{"compound": "P adsorbed on Si-terminated IrSi(011)", "system": "axes b < a < c, 1.3 P atoms/nm², most stable site", "method": "BEEF-vdW on rescaled rev-vdW-DF2 geometries", "remark": "the same calculation in rev-vdW-DF2 missed its lab check on pure metals", "adsorption energy (P taken from gaseous PH3 minus 3/2 H2, negative if exothermic) [eV]": -0.70}
{"compound": "P/Mo(110)", "system": "1.8 P atoms/nm², most stable site", "method": "r2SCAN+rVV10 on rescaled rev-vdW-DF2 geometries", "remark": "the same calculation in rev-vdW-DF2 missed its lab check on pure metals", "adsorption energy (P taken from gaseous PH3 minus 3/2 H2, negative if exothermic) [eV]": -2.54}
{"compound": "O/Ir(211) (stepped surface)", "system": "1.4 O atoms/nm², most stable site", "method": "rev-vdW-DF2", "remark": "this method missed its lab check on pure metals", "adsorption energy (O taken from gaseous H2O minus H2, negative if exothermic) [eV]": -0.23}
{"compound": "clean InAs (110)", "system": "reaction InCl(g) → InCl* (adsorption of a growth species), 1.57 nm² cell", "method": "r2SCAN+rVV10", "remark": "not checked against measurements", "adsorption energy (negative if bound) [eV]": -1.58}
{"compound": "atomic F on the Si-terminated C49-TiSi2(021) surface", "system": "axes a < c < b, 1.2 F atoms/nm², most stable site", "method": "RPBE on rescaled rev-vdW-DF2 geometries", "remark": "the same calculation in rev-vdW-DF2 missed its lab check on pure metals; the real surface would probably be partly covered by its own adatoms", "adsorption energy (F taken from gaseous HF minus ½ H2, negative if exothermic) [eV]": -1.00}